* bare W(110) surface, tricarbonyl(trimethylenemethane)ruthenium adsorbed on a full inhibitor layer of 3-hexyne (bound by hexyne → C6H9* + ½ H2; 3.4 per nm²), 1.48 nm² cell, gas at 10 Pa: transition-state theory on r2SCAN+rVV10 (remark: not checked against measurements; with estimated vibrations) log10 of the fractional coverage of physisorbed or chemisorbed intact molecules in equilibrium with the gas at 250 °C, not counting reactions -9.6
* amorphous Si3N4 with surface densities of 4.3 NH2 and 4.3 NH per nm², hexafluoroacetylacetone (enol) adsorbed, 1.16 nm² cell, gas at 10 Pa: transition-state theory on ωB97M-V//r2SCAN+rVV10 (remark: not checked against measurements; one patch of a glass that a learned potential made; the slab has a lower form) log10 of the fractional coverage of physisorbed or chemisorbed intact molecules in equilibrium with the gas at 250 °C, not counting reactions -6.5
* amorphous SiO2 with 4.1 OH per nm², diethyl disulfide adsorbed, 1.45 nm² cell, gas at 10 Pa: transition-state theory on ωB97M-V//r2SCAN+rVV10 (remark: not checked against measurements; one patch of a glass that a learned potential made; the slab has a lower form) log10 of the fractional coverage of physisorbed or chemisorbed intact molecules in equilibrium with the gas at 250 °C, not counting reactions -3.6
* bare Ru(0001) surface, RuO4 adsorbed on a full inhibitor layer of 1,2,4-triazole (bound by triazole → C2H3N3*; 3.8 per nm²), less one molecule per cell,, 1.57 nm² cell, gas at 10 Pa: transition-state theory on r2SCAN+rVV10 (remark: not checked against measurements; with estimated vibrations) log10 of the fractional coverage of physisorbed or chemisorbed intact molecules in equilibrium with the gas at 250 °C, not counting reactions 0.0
* amorphous HfO2 with 6.7 OH per nm², dimethylbis(methylcyclopentadienyl)hafnium adsorbed on a full inhibitor layer of acetic acid (bound by AcOH + OH* → C2H3O2* + H2O; 6.7 per nm²), less one molecule per cell,, 1.19 nm² cell, gas at 10 Pa: transition-state theory on HSE06-D3(BJ)//r2SCAN+rVV10 (remark: not checked against measurements; one patch of a glass that a learned potential made; with estimated vibrations) log10 of the fractional coverage of physisorbed or chemisorbed intact molecules in equilibrium with the gas at 250 °C, not counting reactions -7.4
* amorphous Al2O3 with 7.2 OH per nm², carrying the product of MoF6 → MoF5* + F* (with one of the surface's O pulled off it and onto the Mo in the product's settled form, so that the unit has no bond to the surface), H2 adsorbed, 1.11 nm² cell, gas at 10 Pa: transition-state theory on HSE06-D3(BJ)//r2SCAN+rVV10 (remark: not checked against measurements; one patch of a glass that a learned potential made; the precursor's own reaction is doubtful; the slab has a lower form) log10 of the fractional coverage of physisorbed or chemisorbed intact molecules in equilibrium with the gas at 250 °C, not counting reactions -8.1